Calculations on Va_Zn-Va_O in wurtzite OZn (P63mc) (charge +2, spin 1, about Cs symmetry, nucleus: Zn with 4 O at 1.94 to 2.01 Å, 2.01 Å from the atom with the most spin, mean of 2 alike, the lower in isotropic coupling's size of 2 such) with r2SCAN on HSE06 geometries (remark: the isotropic part lacks core polarization) yield a ⁶⁷Zn isotropic hyperfine interaction A_iso of -10.2 MHz and a b(⁶⁷Zn) (hyperfine convention A∥ = a + 2b) of -1.11 MHz.